Au_Mg (site 2 of 2) in Mg2Zn3O5 (No. 8) (with 16.7% gold) was studied in GGA-PBEsol, where its total spin magnetic moment of the cell equals 0.926 Bohr magnetons and its largest on-site spin moment equals 0.298 Bohr magnetons.

Sb substituting for Mo in W3MoS8 (Imm2) (1 in 4) was studied in DFT-LDA (remark: doubtful), where its total spin magnetic moment of the cell equals 0.083 Bohr magnetons and its largest on-site spin moment equals 0.010 Bohr magnetons.

V_As⁰ in wurtzite aluminum arsenide (periodic cell with 48 atoms) was studied in PBE+D3(BJ), where its total spin magnetic moment of the cell equals 0.999 Bohr magnetons and its largest on-site spin moment equals 0.115 Bohr magnetons.

Within r²SCAN, Ca_Y (site 1 of 3) in Y3ScO6 (No. 146) (1 out of 9) is found to have a total spin magnetic moment of the cell of 1 Bohr magnetons and a largest on-site spin moment of 0.184 Bohr magnetons.

Within DFT-LDA, Cd_Ga⁰ in MgCdGa4O8 (No. 216) (periodic cell with 28 atoms) (remark: doubtful) is found to have a total spin magnetic moment of the cell of 0.489 Bohr magnetons and a largest on-site spin moment of 0.076 Bohr magnetons.

Within GGA-PBE, Au substituting for Pt in Rb2PtS2 (Immm) (14.3% Au) is found to have a total spin magnetic moment of the cell of 1 Bohr magnetons and a largest on-site spin moment of 0.265 Bohr magnetons.

N substituting for O (next to 3 Ni) in Ni3Zn2O8 (P63mc) (1 in 16) was studied in GGA-PBE, where its total spin magnetic moment of the cell equals 0.998 Bohr magnetons and its largest on-site spin moment equals 0.149 Bohr magnetons.

Cd_Ga (site 1 of 4) in a sheet of In2Ga4SeS5 (1 out of 12) was studied in r²SCAN, where its total spin magnetic moment of the cell equals 1 Bohr magnetons and its largest on-site spin moment equals 0.084 Bohr magnetons.